Computed values

Formula  Case  Functional  Remark  ¹⁷O quadrupolar coupling constant C_Q [MHz]
reduced-density amorphous InGaZnO₄ (ρ = 5.24 g cm⁻³)  O atom (bonded to 3 In and 1 Zn; 3.21 Å from the defect) at an O vacancy (charge 0; the missing O was bonded to 2 In and 1 Zn; nearest metals In at 1.6 Å, In at 1.7 Å, Zn at 2.2 Å, Ga at 3.2 Å and Zn at 3.3 Å)  LAK on r2SCAN geometries  such values missed their lab check; a learned potential made the glass  2.02